Relaxed structures from a DFT study of (1,3-cyclohexadiene)(methylcyclopentadienyl)iridium adsorbed on Ir(111), with a quarter layer of O in fcc hollows (2×2)

They can include metastable forms and reference structures, such as a clean host or a free molecule. Learned potentials proposed many of the starting structures, and made any amorphous part.

A slab (C12H15Ir65O4), relaxed in r2SCAN+rVV10 with the first 32 atoms held:
96
Lattice="10.8437 0 0 -5.4218 9.3909 0 0 0 32" pbc="T T F"
Ir 0 1.565 5
Ir 2.711 1.565 5
Ir 5.422 1.565 5
Ir 8.133 1.565 5
Ir -1.355 3.913 5
Ir 1.355 3.913 5
Ir 4.066 3.913 5
Ir 6.777 3.913 5
Ir -2.711 6.261 5
Ir 0 6.261 5
Ir 2.711 6.261 5
Ir 5.422 6.261 5
Ir -4.066 8.608 5
Ir -1.355 8.608 5
Ir 1.355 8.608 5
Ir 4.066 8.608 5
Ir 1.355 0.783 7.213
Ir 4.066 0.783 7.213
Ir 6.777 0.783 7.213
Ir 9.488 0.783 7.213
Ir 0 3.13 7.213
Ir 2.711 3.13 7.213
Ir 5.422 3.13 7.213
Ir 8.133 3.13 7.213
Ir -1.355 5.478 7.213
Ir 1.355 5.478 7.213
Ir 4.066 5.478 7.213
Ir 6.777 5.478 7.213
Ir -2.711 7.826 7.213
Ir 0 7.826 7.213
Ir 2.711 7.826 7.213
Ir 5.422 7.826 7.213
Ir 0.006 0.002 9.392
Ir 8.139 0.006 9.398
Ir 1.344 2.338 9.434
Ir 4.071 2.341 9.382
Ir -1.357 2.357 9.434
Ir 6.767 2.354 9.396
Ir -2.699 4.685 9.4
Ir -0.008 4.681 9.396
Ir 2.715 4.683 9.369
Ir 5.431 4.689 9.387
Ir -4.059 7.039 9.38
Ir -1.348 7.037 9.404
Ir 1.358 7.047 9.387
Ir 4.067 7.027 9.388
Ir -2.713 9.386 9.386
Ir 0.013 9.384 9.39
Ir 0.011 1.552 11.605
Ir 2.686 1.579 11.632
Ir 5.453 1.59 11.628
Ir 8.104 1.576 11.595
Ir 1.399 3.881 11.598
Ir 4.078 3.908 11.56
Ir 6.78 3.852 11.63
Ir 2.754 6.248 11.588
Ir -2.651 6.3 11.621
Ir -0.04 6.289 11.61
Ir 5.354 6.299 11.62
Ir -4.084 8.607 11.556
Ir -1.348 8.56 11.633
Ir 1.414 8.629 11.591
Ir 4.062 8.59 11.577
Ir -1.329 3.878 11.696
O 6.75 5.52 12.824
O 4.075 0.765 12.889
O 1.364 5.493 12.883
O -0.41 1.293 13.613
C -1.028 3.783 13.825
H 1.043 7.654 13.766
Ir 8.592 0.286 13.915
H -0.241 4.528 13.948
H 3.459 6.876 14.221
H -2.712 5.133 14.406
C -0.641 2.435 14.483
C -2.28 4.146 14.477
C 1.699 8.178 14.454
H 5.891 0.525 14.695
H 1.449 2.861 14.727
C 3.02 7.704 14.765
C 6.773 0.019 15.081
C 8.938 1.992 15.217
C 8.024 3.117 15.176
C 0.591 2.594 15.35
H 7.075 3.159 15.696
C 3.719 8.483 15.721
H 4.781 8.281 15.836
H 0.81 1.659 15.87
H 0.433 3.387 16.085
H 9.12 1.588 16.206
C 7.037 0.165 16.563
H 7.003 1.217 16.849
C 2.959 8.922 16.953
H 0.784 9.073 17.089
H 8.979 0.214 17.559
H 2.802 8.036 17.579

A slab (C12H15Ir65O4), relaxed in r2SCAN+rVV10 with the first 32 atoms held:
96
Lattice="10.8437 0 0 -5.4218 9.3909 0 0 0 32" pbc="T T F"
Ir 0 1.565 5
Ir 2.711 1.565 5
Ir 5.422 1.565 5
Ir 8.133 1.565 5
Ir -1.355 3.913 5
Ir 1.355 3.913 5
Ir 4.066 3.913 5
Ir 6.777 3.913 5
Ir -2.711 6.261 5
Ir 0 6.261 5
Ir 2.711 6.261 5
Ir 5.422 6.261 5
Ir -4.066 8.608 5
Ir -1.355 8.608 5
Ir 1.355 8.608 5
Ir 4.066 8.608 5
Ir 1.355 0.783 7.213
Ir 4.066 0.783 7.213
Ir 6.777 0.783 7.213
Ir 9.488 0.783 7.213
Ir 0 3.13 7.213
Ir 2.711 3.13 7.213
Ir 5.422 3.13 7.213
Ir 8.133 3.13 7.213
Ir -1.355 5.478 7.213
Ir 1.355 5.478 7.213
Ir 4.066 5.478 7.213
Ir 6.777 5.478 7.213
Ir -2.711 7.826 7.213
Ir 0 7.826 7.213
Ir 2.711 7.826 7.213
Ir 5.422 7.826 7.213
Ir 0.005 0.001 9.373
Ir 5.429 0.003 9.39
Ir 8.131 0.01 9.399
Ir 4.071 2.346 9.383
Ir -1.358 2.354 9.406
Ir 1.348 2.353 9.388
Ir 6.786 2.352 9.432
Ir -2.693 4.678 9.413
Ir -0.008 4.691 9.397
Ir 2.716 4.688 9.383
Ir 5.431 4.686 9.389
Ir -4.061 7.04 9.373
Ir -1.352 7.035 9.387
Ir 4.073 7.04 9.395
Ir 1.362 7.052 9.379
Ir -2.713 9.388 9.37
Ir -4.066 8.607 11.547
Ir 0.051 1.576 11.605
Ir 2.63 1.596 11.605
Ir 1.37 3.845 11.612
Ir 4.052 3.918 11.553
Ir -2.667 6.3 11.615
Ir -0.071 6.308 11.611
Ir 2.794 6.311 11.618
Ir 5.377 6.292 11.626
Ir -1.366 8.522 11.614
Ir 4.072 8.532 11.624
Ir 1.352 8.599 11.562
Ir 5.456 1.591 11.67
Ir 8.063 1.587 11.732
Ir -1.346 3.909 11.702
Ir 6.762 3.868 11.704
O 3.974 0.732 12.808
O 9.534 0.725 12.849
O 1.376 5.537 12.804
O 6.785 5.552 12.88
Ir 6.667 2.331 13.884
C -1.365 3.993 13.912
H -1.545 5.06 14.036
H 0.85 4.105 14.105
H 3.898 2.696 14.208
C -0.045 3.509 14.204
H 1.454 0.892 14.378
C 8.551 3.068 14.672
H 4.837 0.379 14.765
C 4.773 2.574 14.837
H 5.389 4.634 14.837
C -0.087 2.278 14.894
C 5.297 1.277 15.151
C 9.437 2.035 15.193
C 1.084 1.434 15.257
C 5.603 3.656 15.259
H 8.112 3.654 15.479
H 1.912 2.041 15.629
H 9.106 1.182 15.77
C 6.538 1.291 15.84
H 7.053 0.337 15.913
H 0.82 0.699 16.019
C 6.15 3.63 16.668
H 6.896 4.417 16.8
C 6.737 2.247 16.994
H 7.798 2.326 17.239
H 5.334 3.883 17.354
H 6.259 1.815 17.881

The free adsorbate (C12H15Ir), relaxed in r2SCAN+rVV10:
28
C12H15Ir
Ir -0.263 0.241 -0.446
C 0.368 2.041 0.613
C 1.466 1.586 -0.197
C 2.812 1.179 0.3
C 1.068 1.696 -1.567
C -0.266 2.187 -1.615
C -0.709 2.384 -0.273
H 0.371 2.137 1.687
H 3.287 0.474 -0.382
H 3.468 2.05 0.393
H 2.74 0.708 1.28
H 1.68 1.43 -2.415
H -0.851 2.359 -2.505
H -1.678 2.751 0.026
C -1.794 -1.64 1.423
C -0.35 -2.156 1.453
C 0.394 -1.666 0.227
C -0.215 -1.774 -1.076
C -1.562 -1.292 -1.104
C -2.012 -0.804 0.177
H -2.512 -2.469 1.444
H -2.003 -1.027 2.302
H 0.169 -1.801 2.347
H -0.321 -3.252 1.494
H 1.471 -1.819 0.255
H 0.305 -2.077 -1.976
H -2.123 -1.205 -2.027
H -2.942 -0.242 0.163

A slab (C12H15Ir65O4), relaxed in rev-vdW-DF2 with the first 32 atoms held:
96
Lattice="10.9141 0 0 -5.4571 9.4519 0 0 0 32.208" pbc="T T F"
Ir 0 1.575 5.032
Ir 2.729 1.575 5.032
Ir 5.457 1.575 5.032
Ir 8.186 1.575 5.032
Ir -1.364 3.938 5.032
Ir 1.364 3.938 5.032
Ir 4.092 3.938 5.032
Ir 6.821 3.938 5.032
Ir -2.729 6.302 5.032
Ir 0 6.302 5.032
Ir 2.729 6.302 5.032
Ir 5.457 6.302 5.032
Ir -4.092 8.664 5.032
Ir -1.364 8.664 5.032
Ir 1.364 8.664 5.032
Ir 4.092 8.664 5.032
Ir 1.364 0.788 7.26
Ir 4.092 0.788 7.26
Ir 6.821 0.788 7.26
Ir 9.55 0.788 7.26
Ir 0 3.15 7.26
Ir 2.729 3.15 7.26
Ir 5.457 3.15 7.26
Ir 8.186 3.15 7.26
Ir -1.364 5.514 7.26
Ir 1.364 5.514 7.26
Ir 4.092 5.514 7.26
Ir 6.821 5.514 7.26
Ir -2.729 7.877 7.26
Ir 0 7.877 7.26
Ir 2.729 7.877 7.26
Ir 5.457 7.877 7.26
Ir 4.096 2.356 9.444
Ir 2.73 4.714 9.431
Ir 5.465 4.72 9.448
Ir -4.087 7.085 9.44
Ir 1.366 7.094 9.449
Ir -2.73 9.447 9.447
Ir 0.004 0.003 9.454
Ir 8.191 0.007 9.457
Ir -1.367 2.373 9.495
Ir 1.353 2.353 9.499
Ir 6.81 2.37 9.463
Ir -2.717 4.716 9.461
Ir -0.01 4.713 9.458
Ir -1.357 7.083 9.47
Ir 4.093 7.074 9.454
Ir 0.012 9.445 9.451
Ir 4.103 3.934 11.634
Ir -4.11 8.663 11.63
Ir 0.011 1.562 11.679
Ir 2.709 1.586 11.704
Ir 5.484 1.599 11.699
Ir 8.157 1.586 11.674
Ir 1.406 3.909 11.669
Ir 6.821 3.885 11.702
Ir -2.676 6.338 11.692
Ir -0.038 6.327 11.682
Ir 2.769 6.29 11.661
Ir 5.395 6.335 11.693
Ir -1.357 8.619 11.705
Ir 4.088 8.647 11.652
Ir 1.422 8.686 11.666
Ir -1.339 3.902 11.772
O 6.794 5.56 12.922
O 4.103 0.768 12.981
O 1.371 5.527 12.97
O -0.422 1.298 13.699
C -1.04 3.8 13.916
H 1.068 7.675 13.878
Ir 8.643 0.282 14.003
H -0.249 4.552 14.039
H 3.507 6.914 14.316
H -2.738 5.153 14.495
C -0.652 2.448 14.575
C -2.3 4.16 14.563
C 1.73 8.208 14.566
H 5.932 0.489 14.821
H 1.453 2.87 14.821
C 3.063 7.747 14.864
C 1.374 9.441 15.198
C 8.995 1.999 15.308
C 8.074 3.123 15.264
C 0.585 2.602 15.445
H 7.116 3.159 15.785
C 3.766 8.537 15.815
H 4.84 8.35 15.917
H 0.803 1.657 15.967
H 0.428 3.398 16.189
H 9.179 1.593 16.304
C 7.11 0.137 16.681
H 7.06 1.195 16.976
C 3.015 8.973 17.058
H 0.829 9.087 17.221
H 9.074 0.221 17.657
H 2.878 8.083 17.697

A slab (C12H15Ir65O4), relaxed in vdW-DF2 with the first 32 atoms held:
96
Lattice="11.2731 0 0 -5.6365 9.7628 0 0 0 33.2672" pbc="T T F"
Ir 0 1.627 5.198
Ir 2.818 1.627 5.198
Ir 5.637 1.627 5.198
Ir 8.455 1.627 5.198
Ir -1.409 4.068 5.198
Ir 1.409 4.068 5.198
Ir 4.227 4.068 5.198
Ir 7.045 4.068 5.198
Ir -2.818 6.509 5.198
Ir 0 6.509 5.198
Ir 2.818 6.509 5.198
Ir 5.637 6.509 5.198
Ir -4.227 8.949 5.198
Ir -1.409 8.949 5.198
Ir 1.409 8.949 5.198
Ir 4.227 8.949 5.198
Ir 1.409 0.814 7.499
Ir 4.227 0.814 7.499
Ir 7.045 0.814 7.499
Ir 9.864 0.814 7.499
Ir 0 3.254 7.499
Ir 2.818 3.254 7.499
Ir 5.637 3.254 7.499
Ir 8.455 3.254 7.499
Ir -1.409 5.695 7.499
Ir 1.409 5.695 7.499
Ir 4.227 5.695 7.499
Ir 7.045 5.695 7.499
Ir -2.818 8.136 7.499
Ir 0 8.136 7.499
Ir 2.818 8.136 7.499
Ir 5.637 8.136 7.499
Ir 8.46 -0.001 9.741
Ir 4.23 2.439 9.738
Ir 2.82 4.868 9.732
Ir -4.221 7.314 9.75
Ir 1.408 7.318 9.743
Ir -2.821 9.76 9.747
Ir 0.004 9.758 9.736
Ir 0.007 0.008 9.757
Ir 1.392 2.439 9.798
Ir 7.049 2.441 9.783
Ir 9.851 2.454 9.813
Ir -2.808 4.872 9.766
Ir -0.013 4.872 9.766
Ir 5.651 4.876 9.756
Ir -1.407 7.314 9.771
Ir 4.226 7.311 9.775
Ir 0.027 1.64 12.04
Ir 4.244 4.071 12.006
Ir -4.251 8.953 12.003
Ir 1.456 8.958 11.99
Ir 8.395 1.602 12.074
Ir 2.756 1.671 12.103
Ir 5.681 1.673 12.092
Ir 7.05 3.942 12.107
Ir 1.462 4.008 12.066
Ir 2.891 6.526 12.089
Ir -2.709 6.578 12.103
Ir -0.072 6.571 12.098
Ir 5.515 6.584 12.115
Ir -1.401 8.872 12.109
Ir 4.224 8.92 12.059
Ir -1.393 4.029 12.188
O 7.036 5.72 13.213
O 4.226 0.797 13.316
O 1.399 5.719 13.314
O -0.451 1.455 14.101
C -1.112 3.942 14.427
Ir 8.943 0.504 14.471
H -0.383 4.746 14.515
H 2.1 7.805 14.619
H 0.549 9.744 14.671
C -0.592 2.596 15.044
H 1.518 3.107 15.109
C -2.363 4.206 15.145
H -2.91 5.134 15.058
C 2.218 8.578 15.367
C 1.334 9.688 15.414
C 0.734 2.769 15.791
C 9.501 2.076 15.895
C 8.533 3.163 15.95
H 1.041 1.82 16.238
H 3.688 7.382 16.471
H 7.641 3.159 16.561
H 0.619 3.516 16.582
C 2.99 8.206 16.564
H 6.243 1.519 16.703
C 6.532 0.469 16.774
H 9.761 1.547 16.81
H -0.03 9.686 17.004
C 2.835 8.843 17.744
C 7.534 0.25 17.944
H 8.138 1.151 18.11
H 3.421 8.533 18.603
H 6.98 0.113 18.878
